We ran HSE06 hybrid DFT on Ta2CrMn2Co (space group C2/m) and found that its electronic DOS in a window of about ±0.2 eV centered on the Fermi energy is 0.577 states/eV per atom.
We ran HISS+SOC on LaPt2Ge2 (space group I4/mmm) (at the lattice parameters of LaNi2Ge2) and found that its electronic DOS in a window of about ±0.2 eV centered on the Fermi energy is 0.439 states/eV per atom.
We ran BEEF-vdW on NbWC (space group P3m1) and found that its ab-plane ρ × λ is 11.42 10⁻¹⁶ Ω m² and its (ρλ)_c is 9.572 10⁻¹⁶ Ω m².
We ran LDA (VWN) on ZrNi2Si2 (space group I4/mmm) (under 2.5 GPa pressure) and found that its electronic DOS in a window of about ±0.2 eV centered on the Fermi energy is 0.584 states/eV per atom.
When CoF3 (space group R-3c) is calculated with HSE06 hybrid DFT, the highest spin moment of any atom is 3.360 Bohr magnetons. In experiments on it, the ordered moment is 4.4 μB (rhombohedral VF3 type, for Co, neutron diffraction).
We ran HSE12 on Ni2As (space group Fm-3m) (remark: without LO-TO splitting) and found that its maximum zone-center phonon frequency (no LO-TO splitting) is 264 cm-1.
When ZrSn2S5Se (space group P3m1) (+1.6% biaxial strain in the (0001) plane) is calculated with DFT-LDA, the strain energy per atom is 5.318 meV atom⁻¹ and the ⟨σ∥⟩ (tension positive) is 2.380 GPa.
When SrPt3Cu2 (space group P6/mmm) is calculated with r2SCAN meta-GGA, the ħω_p (directional average) is 3.909 eV, the ab-plane unscreened plasma frequency is 3.890 eV, the Drude ħω_p (c-axis component) is 3.945 eV, the orientation-averaged ρλ product is 18.28 10⁻¹⁶ Ω m², the ab-plane ρ × λ is 17.65 10⁻¹⁶ Ω m² and the (ρλ)_c is 19.67 10⁻¹⁶ Ω m².
We ran DFT (PBEsol) on Cd4SSeTe2 (space group R3m) (remark: without LO-TO splitting) and found that its maximum zone-center phonon frequency (no LO-TO splitting) is 264 cm-1.
When Ba3Se2Te (space group P-3m1) is calculated with r2SCAN meta-GGA, the mass density is 4.951 g/cm³, the average nearest-neighbor distance ⟨dNN⟩ is 3.369 Å, the cell length a is 4.791 Å, the c lattice constant is 11.77 Å and the mean bond length between the Ba site and its 6 nearest neighbours is 3.392 Å.
When WAs2 (space group C2/m) (+2% uniaxial strain parallel to [010]) is calculated with DFT-LDA, the calculated E_gap is 0.00 eV.
When GaBNAs (space group P-6m2) ((0001) in-plane biaxial strain of -3%, no out-of-plane cell relaxation) is calculated with MS0, the calculated E_gap is 0.36 eV.